First-principles data

With LAK, we obtain for TaWO5 (tantalum tungsten oxide) (#15) an average DOS within approximately ±0.4 eV of the Fermi level of 0.292 states/eV per atom.
Calculations on Ni2Cu7Sn3 (P3m1) with revTPSS yield an average DOS within approximately ±0.4 eV of the Fermi level of 0.318 states/eV per atom.
Calculations on LaAsSb (#129) with mBEEF yield an average DOS within approximately ±0.4 eV of the Fermi level of 0.653 states/eV per atom.
Calculations on the Cr-Rh-Pb compound CrRh2Pb (#139) (+2% isotropic strain within the (001) plane) with revTPSS yield an average DOS within approximately ±0.4 eV of the Fermi level of 0.598 states/eV per atom, a maximum site-projected spin moment of 3.029 μB, a strain energy of 7.621 meV atom⁻¹ and an average of the two in-plane principal stresses (tension taken as positive) of 3.595 GPa.
With PBEsol, we obtain for BaCoO2 (barium cobalt oxide) (#67) (-0.75% isotropic strain within the (010) plane) an average DOS within approximately ±0.4 eV of the Fermi level of 0.793 states/eV per atom, a maximum site-projected spin moment of 1.987 μB, a strain energy of 1.188 meV atom⁻¹ and an average of the two in-plane principal stresses (tension taken as positive) of -1.625 GPa.
Calculations on Ta3Nb2CrC6 (tantalum niobium chromium carbide) (#156) with PBEsol yield an average DOS within approximately ±0.4 eV of the Fermi level of 0.400 states/eV per atom, a spin polarization ratio near the Fermi energy of 15.48 % and a maximum site-projected spin moment of 1.645 μB.
Calculations on Ta11NbCr4 (Pm-3m) with PBEsol yield an average DOS within approximately ±0.4 eV of the Fermi level of 1.197 states/eV per atom.
With HISS, we obtain for MnPdNi4 (F-43m) (spins parallel) (remark: doubtful: the cells may be in different spin or electronic states, so their differences needn't come from the stated change) an average DOS within approximately ±0.4 eV of the Fermi level of 0.381 states/eV per atom and a maximum site-projected spin moment of 4.362 μB.
With r2SCAN, we obtain for LaB6 (P4/mmm) (on the lattice of PuB6) an average DOS within approximately ±0.4 eV of the Fermi level of 0.129 states/eV per atom, a Voigt–Reuss–Hill shear modulus of 151.0 GPa, an isotropic Young's modulus in the Voigt–Reuss–Hill (VRH) scheme of 361.9 GPa, an elastic constant C11 of 531.1 GPa, an elastic constant C12 of 34.57 GPa and an elastic constant C13 of 34.66 GPa. Experiment gives unstrained LaB6 (Pm-3m) a Young's modulus of 400 GPa.
With r2SCAN, we obtain for ordered Zr2Al0.5In0.5 (#6) an average DOS within approximately ±0.4 eV of the Fermi level of 0.886 states/eV per atom.
With PBEsol, we obtain for Ta4Co7Ag (R-3m) an average DOS within approximately ±0.4 eV of the Fermi level of 1.359 states/eV per atom, a spin polarization ratio near the Fermi energy of -4.08 % and a maximum site-projected spin moment of 0.221 μB.
With r2SCAN, we obtain for Zr2WHf2C5 (zirconium tungsten hafnium carbide) (#166) an average DOS within approximately ±0.4 eV of the Fermi level of 0.195 states/eV per atom.